a learned potential (on structures that it relaxed and DFT didn't) run on CuNiAsO4 [P-1, triclinic], ion: Cu, by: vacancy, directions: 1 finished: E_m(V_Cu) along the lowest-barrier path (MLIP) = 0.34 eV